amorphous InGaZnO4 of low density (5.53 g/cm³), O atom (bonded to 1 In, 1 Ga and 2 Zn; 3.89 Å from the defect) at an O vacancy (charge +2; the missing O was bonded to 3 In and 1 Zn; nearest metals In at 2.2 Å, In at 2.4 Å, In at 2.8 Å, In at 3.3 Å and Zn at 3.5 Å); LAK on r2SCAN geometries (remark: such values missed their lab check; a learned potential made the glass; includes a lasting rearrangement of the glass); ¹⁷O quadrupolar coupling constant C_Q 3.88 MHz